Simulation summary

r2SCAN+rVV10 predicts that melt-quenched amorphous Sn<sub>0.52</sub>Zn<sub>0.25</sub>Zr<sub>0.13</sub>W<sub>0.1</sub>O<sub>1.85</sub> (remark: a learned potential made the glass) has a density (d) of 6.236 g/cc, a Young's modulus E of 116 GPa, a ⟨CN_cation⟩ of 5.50, an avg. bond length of 2.037 Å and a ΔE<sub>f</sub> of -2.03 eV atom⁻¹. DFT (r2SCAN) gives melt-quenched amorphous La<sub>0.61</sub>Hf<sub>0.34</sub>Ta<sub>0.05</sub>O<sub>1.72</sub> (remark: a learned potential made the glass) a static dielectric constant ε<sub>0</sub> of 25.6. r2SCAN with HSE06's shift predicts that amorphous Si85Al15 oxide (remark: a learned potential made the glass) has a theoretical Tauc gap energy E<sub>T</sub> of 7.25 eV and a real part of the refractive index at 633 nm of 1.486. r2SCAN with HSE06's shift gives melt-quenched amorphous AlSrHfZrO<sub>x</sub>N<sub>y</sub> (Al:Sr:Hf:Zr = 33:30:28:9, O:N = 78:22) (remark: a learned potential made the glass) a theoretical Tauc gap energy E<sub>T</sub> of 4.01 eV and a real part of the refractive index at 633 nm of 1.972. DFT (r2SCAN) predicts that melt-quenched amorphous Zr<sub>0.5</sub>Al<sub>0.28</sub>Hf<sub>0.16</sub>Nb<sub>0.06</sub>O<sub>1.89</sub> (remark: a learned potential made the glass) has a static dielectric constant ε<sub>0</sub> of 20.7. DFT (r2SCAN) gives melt-quenched amorphous Ge<sub>0.06</sub>As<sub>0.3</sub>Te<sub>0.17</sub>Se<sub>0.47</sub> (remark: a learned potential made the glass) a static dielectric constant ε<sub>0</sub> of 14.6. r2SCAN with HSE06's shift gives melt-quenched amorphous Sn<sub>0.7</sub>In<sub>0.3</sub>O<sub>1.85</sub> (remark: a learned potential made the glass) a real part of the refractive index at 633 nm of 2.097. r2SCAN+rVV10 gives melt-quenched amorphous Ga<sub>0.25</sub>Te<sub>0.67</sub>Se<sub>0.08</sub> (remark: a learned potential made the glass) a density (d) of 5.345 g/cc, a Young's modulus E of 22.6 GPa, a mean coordination of 2.82, an avg. bond length of 2.671 Å and a ΔE<sub>f</sub> of -0.179 eV atom⁻¹. r2SCAN with HSE06's shift gives melt-quenched amorphous Ge<sub>0.13</sub>As<sub>0.42</sub>Se<sub>0.45</sub> (remark: a learned potential made the glass; this method failed a lab check: Tauc gap, between like materials) a theoretical Tauc gap energy E<sub>T</sub> of 1.31 eV. r2SCAN with HSE06's shift predicts that melt-quenched amorphous Si-N-H (22 at.% N and 8 at.% H, balance Si, mass density 2.144 g cm⁻³) (remark: a learned potential made the glass; this method failed a lab check: refractive index) has a real part of the refractive index at 633 nm of 3.386. r2SCAN+rVV10 gives amorphous Hf36Al32La32 oxide (remark: a learned potential made the glass) a density (d) of 6.581 g/cc, a Young's modulus E of 105 GPa, a ⟨CN_cation⟩ of 5.83, an avg. bond length of 2.174 Å and a ΔE<sub>f</sub> of -3.60 eV atom⁻¹. r2SCAN+rVV10 gives melt-quenched amorphous Sn<sub>0.75</sub>Al<sub>0.25</sub>O<sub>1.875</sub> (remark: a learned potential made the glass) a density (d) of 5.999 g/cc, a Young's modulus E of 146 GPa, a ⟨CN_cation⟩ of 5.65, an avg. bond length of 2.018 Å and a ΔE<sub>f</sub> of -2.05 eV atom⁻¹. r2SCAN+rVV10 gives melt-quenched amorphous Si<sub>0.42</sub>Ti<sub>0.25</sub>Al<sub>0.23</sub>B<sub>0.1</sub>O<sub>1.835</sub> (remark: a learned potential made the glass) a density (d) of 2.626 g/cc, a Young's modulus E of 67.8 GPa, a ⟨CN_cation⟩ of 4.14, an avg. bond length of 1.704 Å and a ΔE<sub>f</sub> of -3.02 eV atom⁻¹. r2SCAN+rVV10 predicts that melt-quenched amorphous SiBZrO<sub>x</sub>N<sub>y</sub> (Si:B:Zr = 68:27:5, O:N = 41:59) (remark: a learned potential made the glass) has a density (d) of 2.822 g/cc, a Young's modulus E of 155 GPa, a ⟨CN_cation⟩ of 3.80, an avg. bond length of 1.676 Å and a ΔE<sub>f</sub> of -1.70 eV atom⁻¹. DFT (r2SCAN) predicts that melt-quenched amorphous Hf<sub>0.6</sub>Zr<sub>0.33</sub>Sr<sub>0.07</sub>O<sub>1.93</sub> (remark: a learned potential made the glass) has a static dielectric constant ε<sub>0</sub> of 20.2. DFT (r2SCAN) gives amorphous Si91Mg9 oxynitride with 77% N (remark: a learned potential made the glass) a static dielectric constant ε<sub>0</sub> of 8.05. r2SCAN+rVV10 predicts that melt-quenched amorphous Ge<sub>0.27</sub>Te<sub>0.37</sub>Se<sub>0.26</sub>S<sub>0.1</sub> (remark: a learned potential made the glass) has a density (d) of 4.687 g/cc, a Young's modulus E of 18.5 GPa, a mean coordination of 2.57, an avg. bond length of 2.496 Å and a ΔE<sub>f</sub> of -0.0841 eV atom⁻¹. r2SCAN with HSE06's shift predicts that melt-quenched amorphous Ge<sub>0.28</sub>As<sub>0.28</sub>Te<sub>0.23</sub>Se<sub>0.21</sub> (remark: a learned potential made the glass; this method failed a lab check: Tauc gap, between like materials) has a theoretical Tauc gap energy E<sub>T</sub> of 0.845 eV. DFT (r2SCAN) predicts that melt-quenched amorphous AlSiO<sub>x</sub>N<sub>y</sub> (Al:Si = 64:36, O:N = 84:16) (remark: a learned potential made the glass) has a static dielectric constant ε<sub>0</sub> of 7.49. r2SCAN+rVV10 predicts that melt-quenched amorphous Ga<sub>0.08</sub>Si<sub>0.29</sub>Se<sub>0.63</sub> (remark: a learned potential made the glass) has a density (d) of 3.442 g/cc, a Young's modulus E of 15.0 GPa, a mean coordination of 2.80, an avg. bond length of 2.319 Å and a ΔE<sub>f</sub> of -0.411 eV atom⁻¹. r2SCAN+rVV10 gives amorphous Zr0.44Si0.29Hf0.27Ox (remark: a learned potential made the glass) a density (d) of 5.607 g/cc, a Young's modulus E of 113 GPa, a ⟨CN_cation⟩ of 5.64, an avg. bond length of 2.021 Å and a ΔE<sub>f</sub> of -3.45 eV atom⁻¹. r2SCAN+rVV10 gives amorphous Si57N20H16O7 at 2.526 g/cm³ (remark: a learned potential made the glass) a Young's modulus E of 126 GPa, an avg. bond length of 2.017 Å, a ΔE<sub>f</sub> of -0.508 eV atom⁻¹ and a calculated pressure of 3.8 GPa. DFT (r2SCAN) gives melt-quenched amorphous AlHfO<sub>x</sub>N<sub>y</sub> (Al:Hf = 77:23, O:N = 95:5) (remark: a learned potential made the glass) a static dielectric constant ε<sub>0</sub> of 11.8. hybrid DFT (HSE06) gives melt-quenched amorphous Si<sub>0.16</sub>Sb<sub>0.15</sub>Te<sub>0.345</sub>Se<sub>0.345</sub> (remark: a learned potential made the glass) a theoretical band gap excluding tail states of 1.82 eV. r2SCAN with HSE06's shift predicts that melt-quenched amorphous Zn<sub>0.53</sub>Al<sub>0.24</sub>In<sub>0.23</sub>O<sub>1.235</sub> (remark: a learned potential made the glass) has a real part of the refractive index at 633 nm of 1.957. r2SCAN with HSE06's shift predicts that melt-quenched amorphous In<sub>0.58</sub>Sn<sub>0.21</sub>Zn<sub>0.21</sub>O<sub>1.5</sub> (remark: a learned potential made the glass) has a real part of the refractive index at 633 nm of 2.124. r2SCAN+rVV10 gives melt-quenched amorphous Si<sub>0.89</sub>Al<sub>0.11</sub>O<sub>1.945</sub> (remark: a learned potential made the glass) a density (d) of 2.277 g/cc, a Young's modulus E of 71.2 GPa, a ⟨CN_cation⟩ of 4.00, an avg. bond length of 1.634 Å and a ΔE<sub>f</sub> of -2.98 eV atom⁻¹. r2SCAN+rVV10 predicts that melt-quenched amorphous Zr<sub>0.39</sub>Hf<sub>0.37</sub>Al<sub>0.24</sub>O<sub>1.88</sub> (remark: a learned potential made the glass) has a density (d) of 6.707 g/cc, a Young's modulus E of 143 GPa, a ⟨CN_cation⟩ of 6.13, an avg. bond length of 2.066 Å and a ΔE<sub>f</sub> of -3.59 eV atom⁻¹. r2SCAN with HSE06's shift predicts that melt-quenched amorphous Zr<sub>0.51</sub>Ta<sub>0.4</sub>Y<sub>0.09</sub>O<sub>2.155</sub> (remark: a learned potential made the glass) has a theoretical Tauc gap energy E<sub>T</sub> of 4.86 eV and a real part of the refractive index at 633 nm of 2.138. r2SCAN+rVV10 gives melt-quenched amorphous HfAlO<sub>x</sub>N<sub>y</sub> (Hf:Al = 53:47, O:N = 77:23) (remark: a learned potential made the glass) a density (d) of 7.192 g/cc, a Young's modulus E of 163 GPa, a ⟨CN_cation⟩ of 5.30, an avg. bond length of 2.005 Å and a ΔE<sub>f</sub> of -3.00 eV atom⁻¹. DFT (r2SCAN) gives melt-quenched amorphous AlYO<sub>x</sub>N<sub>y</sub> (Al:Y = 81:19, O:N = 79:21) (remark: a learned potential made the glass) a static dielectric constant ε<sub>0</sub> of 10.6. r2SCAN+rVV10 predicts that melt-quenched amorphous La<sub>0.62</sub>Nb<sub>0.38</sub>O<sub>1.88</sub> (remark: a learned potential made the glass) has a density (d) of 5.722 g/cc, a Young's modulus E of 77.8 GPa, a ⟨CN_cation⟩ of 6.62, an avg. bond length of 2.327 Å and a ΔE<sub>f</sub> of -3.46 eV atom⁻¹.